Calculated properties

- otherwise Cl-covered Si(001)-2×1, reaction SiH2I2(g) → SiH2I* + I* (dissociative adsorption) at the two atoms of one dimer (bare Si and bare Si), 2.36 nm² cell: HSE06-D3(BJ)//r²SCAN+rVV10 with a ωB97M-V cluster correction (remark: not checked against measurements) adsorption energy before reaction (negative if bound) -1.11 eV, reaction energy (from the separated reactants to the product) -2.67 eV